Computed values

r2SCAN meta-GGA predicts that Ba3P3O10Cl (Pca21) has a mean electron effective mass of 0.51 electron masses.

r2SCAN meta-GGA predicts that HoVO4 (I41/a) has a mean electron effective mass of 3.10 electron masses.

r2SCAN meta-GGA gives V₂ZnO₆ (P1̄) a mean electron effective mass of 3.50 electron masses.

r²SCAN+U predicts that VBaO₃ (Cm) has a mean electron effective mass of 1.40 electron masses.

r²SCAN+U+rVV10 gives TiOF (Pmmn) a mean electron effective mass of 1.80 electron masses.

r2SCAN meta-GGA predicts that Np₅LiS₈ (P1) has a mean electron effective mass of 3.60 electron masses.

r²SCAN+rVV10 gives ordered Sr₀.₇₅Ca₀.₂₅Po (Cmmm) a mean electron effective mass of 0.36 electron masses.

r²SCAN+U+rVV10 gives VFe₂Cl₈ (C2/m) a mean electron effective mass of 25.00 electron masses.

r2SCAN meta-GGA gives Li3PbF7 (Cm) a mean electron effective mass of 1.00 electron masses.

r²SCAN+U gives NiMgPbO₄ (Imma) a mean electron effective mass of 0.33 electron masses.

r2SCAN meta-GGA predicts that Cd₃Cu₂P₁₀ (R3m) has a mean electron effective mass of 0.29 electron masses.

r²SCAN+U predicts that PaMnSr₂O₆ (I4/mmm) has a mean electron effective mass of 2.40 electron masses.

r2SCAN meta-GGA predicts that Na5RuO5 (C2/m) has a mean electron effective mass of 0.32 electron masses.

r²SCAN+U gives Mn₂Na₂O₃ (P4₃2₁2) a mean electron effective mass of 0.48 electron masses.

r²SCAN+U predicts that FrNiSe₂O₈ (P1̄) has a mean electron effective mass of 8.30 electron masses.

r²SCAN+rVV10 gives C₇H₇NO₅ (P2₁/c) a mean electron effective mass of 3.60 electron masses.

r2SCAN meta-GGA predicts that Sr₂TiO₉As₂ (Cc) has a mean electron effective mass of 4.50 electron masses.

r²SCAN+rVV10 gives C₁₀H₁₀Cl₆OZr (P1̄) a mean electron effective mass of 16.00 electron masses.

r²SCAN+rVV10 predicts that SrRb₄Br₆ (R3̄c) has a mean electron effective mass of 0.38 electron masses.

r²SCAN+rVV10 predicts that ZrHTeCl (R3m) has a mean electron effective mass of 0.95 electron masses.

r²SCAN+rVV10 gives C₁₇H₁₇N₃OS (P1̄) a mean electron effective mass of 6.40 electron masses.

r²SCAN+U predicts that Ni₃Li₃IO₈ (R3̄m) has a mean electron effective mass of 0.71 electron masses.

r²SCAN+rVV10 predicts that TiAcRbS₄ (P2₁/m) has a mean electron effective mass of 2.30 electron masses.

r²SCAN+rVV10 predicts that RbKCuCl4 (P21/m) has a mean electron effective mass of 10.00 electron masses.

r²SCAN+U gives V₂OF₅ (Pc) a mean electron effective mass of 9.40 electron masses.

r²SCAN+U predicts that TiMnO₃ (R3c) has a mean electron effective mass of 3.40 electron masses.

r²SCAN+rVV10 gives Pd₃As₂S₈ (P3̄m1) a mean electron effective mass of 0.51 electron masses.

r²SCAN+U+rVV10 gives BaMnCl5 (Cc) a mean electron effective mass of 4.60 electron masses.

r²SCAN+rVV10 gives AgPSe₂ (P2₁2₁2₁) a mean electron effective mass of 1.20 electron masses.

r2SCAN meta-GGA predicts that CaTeF₆ (C2/m) has a mean electron effective mass of 1.60 electron masses.

r²SCAN+rVV10 predicts that IrCdCsBr₆ (P312) has a mean electron effective mass of 4.60 electron masses.

r²SCAN+rVV10 gives TlLiHPO₃ (C2) a mean electron effective mass of 2.10 electron masses.